DFT results

HSE12 predicts that Y<sub>2</sub>Ni<sub>4</sub>In<sub>3</sub> (No. 164) (lattice fixed to that of Y<sub>2</sub>Pd<sub>4</sub>In<sub>3</sub>) has a computed E<sub>g</sub> of 0.0 eV.
DFT (PBEsol) gives CsAgRuCl<sub>6</sub> (No. 149) (remark: doubtful: the gap is so narrow that the bands may be crossed or inverted) a computed E<sub>g</sub> of 0.1 eV.
hybrid DFT (HSE06) predicts that GeSeO (No. 144) has a computed E<sub>g</sub> of 2.5 eV.
DFT (r2SCAN) predicts that Ni<sub>3</sub>Au<sub>4</sub> (No. 139) (ISPIN = 1) has a computed E<sub>g</sub> of 0.0 eV.
r2SCAN0 gives KCuC<sub>2</sub> (No. 123) a computed E<sub>g</sub> of 3.7 eV.
DFT (r2SCAN) predicts that La<sub>3</sub>Ni<sub>4</sub>Ga<sub>2</sub> (No. 12) (-1.6% equibiaxial strain in (100)) has a computed E<sub>g</sub> of 0.0 eV.
DFT (r2SCAN) predicts that MnFe<sub>3</sub>PtNi<sub>3</sub> (No. 8) (remark: not the ground state) has a computed E<sub>g</sub> of 0.0 eV.
evGW0@r2SCAN gives CaZrN<sub>2</sub> (No. 166) a computed E<sub>g</sub> of 1.3 eV.